First-principles data

scission of surface-bound CH2C(O)CHNC into surface-bound CH2C(CH)O and CN on Cu(111) / RPBE//rev-vdW-DF2 (remark: not checked against measurements) / reaction energy at infinite separation of the adsorbed species 0.28 eV
the aqueous cleavage of the Si-C bond of Si(OH)3-CH2SiH3 (a cluster model of SiC or SiCO) by F⁻, no further explicit waters, etchant at 1 mol/L, associative path / r2SCAN-D4/SMD//B3LYP-D4 (remark: this method missed its lab check; B3LYP-D4 and ωB97M-V disagree, so the saddle may be misplaced; with so few waters the separated reactants lie too high, so the etchant seems too reactive) / ΔG‡ at 25 °C (maximum rise in G from the reactants or any prior minimum) 82.2 kJ/mol / log10 of the Eyring rate constant per bond (s⁻¹) at 25 °C and 1 M etchant -1.6
gas-phase dissociative ionization e⁻ + SnH3(NMe2) → SnH3 + NMe2⁺ + 2 e⁻ / r2SCAN-D4//ωB97X-D3(BJ) (remark: not checked against measurements; a ground state's spin is unsure; the ion is taken intact, though it has a lower isomer) / minimum energy thermochemically required for the reaction at 0 K 10.87 eV
Zn-Zr co-doped wurtzite AlN with 25% Zn and 25% Zr on the cation sites, zero pressure, one Al24Zn12Zr12N48 SQS, single-domain state / r2SCAN+rVV10 (remark: not checked against measurements) / C11 276 GPa / C12 142 GPa / C13 126 GPa / C33 209 GPa / C44 84 GPa
pristine RuAl (110) facet, C atom (bonded to H and 2 O, and to Ru of the surface) of intact adsorbed HCOOH, adsorbate coverage of 1.00 per nm² / RPBE ΔSCF on r2SCAN+rVV10 geometries (remark: not checked against measurements; at best metastable, as a reacted form is lower) / ΔBE(C 1s) vs. C bonded to H and 2 O in HCOOH(g) (adsorbate-free surface work function added) -4.29 eV
gas-phase dissociative ionization e⁻ + CrMe2 → CrMe + CH3⁺ + 2 e⁻ / PBE0-D3(BJ)//ωB97X-D3(BJ) (remark: not checked against measurements) / minimum energy thermochemically required for the reaction at 0 K 11.93 eV
B20 CoSi (P213), Ni replacing Co (NiCo) / r2SCAN (remark: a doubtful electronic state; not checked against measurements) / P_min, lowest principal value of the elastic dipole tensor Pij (P > 0 for expansion) 0.6 eV / second-largest principal component of the elastic dipole tensor (positive if the defect expands the lattice) 0.6 eV / highest principal component of the elastic dipole tensor, P_max (positive for expansion of the host) 1.5 eV
amorphous Ga2O3, Ga atom (neighbours O at 1.85, 1.89, 1.95 and 2.32 Å; nearest metal Ga at 2.89 Å; 2.04 Å from the defect) with the most spin in its sphere at an O vacancy holding one H (charge 0; as H on metal; the missing O was bonded to 3 Ga; nearest metals Ga at 1.6 Å, Ga at 2.0 Å, Ga at 2.1 Å, Ga at 3.3 Å and Ga at 3.4 Å) / r2SCAN (remark: a learned potential made the glass; this form is never the stable one in HSE06) / s-projected atomic spin population (PAW sphere) 0.092 electrons / p contribution to the atom's net spin in its projector augmented-wave (PAW) sphere 0.082 electrons / d-orbital spin population in the atom's PAW sphere 0.013 electrons
Ge-doped t-ZrO2 (P42/nmc) at 6.25% of cation sites, with dopants filling successive neighbouring cation planes perpendicular to the polar-phase c axis, Zr30Ge2O64 supercell, zero stress / r2SCAN+rVV10 (remark: not checked against measurements) / mean electronic dielectric constant 5.05
CHNH2* dissociation to NH2* + CH* on CoSi2(111)-Si / r2SCAN+rVV10//rev-vdW-DF2 (remark: not checked against measurements) / reaction energy at infinite separation of the adsorbed species -0.42 eV
polar Pca2₁ phase of HfO2 with 12.5 cat.% Er and compensating vacancies on 3.12% of O sites, σ = 0, Hf28Er4O62 SQS (one configuration), homogeneous P reversal through Pbcm, O anions traversing the metal planes / r2SCAN+rVV10 (remark: 4f levels left out) / transition-state cell volume normalized per cation site 33.29 Å3 / calculated bandgap energy (at the transition state) 3.80 eV
reaction [In(H2O)6]³⁺ + C7H5N2⁻ ⇌ [In(C7H6N2)(OH)(H2O)4]²⁺ + H2O in aqueous solution, ligand, in any protonation state: benzimidazole / ωB97M-V/SMD//B3LYP-D4 with 12 explicit outer waters (remark: this method missed its lab check; the method's mean absolute error on like measurements is 1.8 log units) / log stability constant (log₁₀ K) at 25 °C 14.7 / standard-state reaction Gibbs free energy (25 °C) -83.9 kJ/mol